DFT-HSE06 run on Mg2NiO3 (Immm) finished: largest atomic moment = 1.69 μB, magnetisation = 0.00 T, lead of parallel spins over the best other order = -46 meV per magnetic atom
DFT-r2SCAN run on NiAg₄O (R3m) finished: largest atomic moment = 1.22 μB, magnetisation = 0.00 T, size of the spin polarisation at Fermi level = 0.00 %, lead of parallel spins over the best other order = -12 meV per magnetic atom
DFT-r2SCAN run on CoPd₂ (P4/nmm) finished: largest atomic moment = 2.15 μB, magnetisation = 0.72 T, size of the spin polarisation at Fermi level = 63 %, lead of parallel spins over the best other order = 5 meV per magnetic atom
DFT-r2SCAN run on AgCu₃O₄ (P6̄m2) finished: largest atomic moment = 0.96 μB, magnetisation = 0.00 T, lead of parallel spins over the best other order = -12 meV per magnetic atom
DFT-r2SCAN run on LaCoGa (P4/nmm) finished: largest atomic moment = 1.47 μB, magnetisation = 0.00 T, size of the spin polarisation at Fermi level = 0.00 %, lead of parallel spins over the best other order = -34 meV per magnetic atom
r2SCAN+U run on LiBiNi₃₀O₃₂ (P4/mmm) finished: largest atomic moment = 1.67 μB, magnetisation = 0.00 T, lead of parallel spins over the best other order = -100 meV per magnetic atom
DFT-r2SCAN run on Hf₄Co₇Sn₄ (P4̄3m) finished: largest atomic moment = 1.35 μB, magnetisation = 0.31 T, size of the spin polarisation at Fermi level = 24 %, lead of parallel spins over the best other order = 16 meV per magnetic atom
r2SCAN+U run on Rb₂CoSi₃O₉ (P1̄) (remark: the magnetic order is undecided) finished: largest atomic moment = 0.98 μB, magnetisation = 0.06 T, lead of parallel spins over the best other order = 0.3 meV per magnetic atom